crystal; symmetry; system; method; substitution energy [eV]
Ti3B2; P4/mbm, tetragonal; Ti-site vanadium (12-fold site), substitution level 1/18; r2SCAN; -0.26